free-standing Hf0.5Zr0.5O2 slab (parent phase: tetragonal P42/nmc, orientation: (101), cation layers: 5), indices for lattice parameters 3.6, 3.6 and 5.2 Å, cation planes alternately Hf and Zr, 1×2 slab, pristine surfaces by r²SCAN+rVV10 (remark: not checked against measurements; the k-mesh can miss a band edge) -> ionization energy of the surface with the higher vacuum level 7.30 eV, IE (lower-E_vac face) 7.26 eV, electron affinity of the surface with the higher vacuum level 2.72 eV, E_vac − E_CBM on the side where the vacuum level is lower 2.68 eV, calculated bandgap (counting any surface states) 4.58 eV
a free-standing (110) film of 7 cation layers cut from monoclinic (P21/c) ZrO2, bare by one-shot HSE06 on r²SCAN+rVV10 orbitals and geometries (remark: not checked against measurements; the k-mesh can miss a band edge) -> ionization energy of the surface with the higher vacuum level 6.48 eV, IE (lower-E_vac face) 6.41 eV, electron affinity of the surface with the higher vacuum level 1.51 eV, E_vac − E_CBM on the side where the vacuum level is lower 1.45 eV, calculated bandgap (counting any surface states) 4.96 eV
vacuum-separated HfO2 (001) slab containing 4 cation layers and constructed from the monoclinic structure (space group P21/c), after adsorption of 2 H2O per 26 Å² on each of the two surfaces by r²SCAN+rVV10 (remark: the same calculation in HSE06 missed its lab check; sensitive to the arrangement of H; the k-mesh can miss a band edge) -> ionisation energy I from bulk E_v (mean of top and bottom faces) 6.28 eV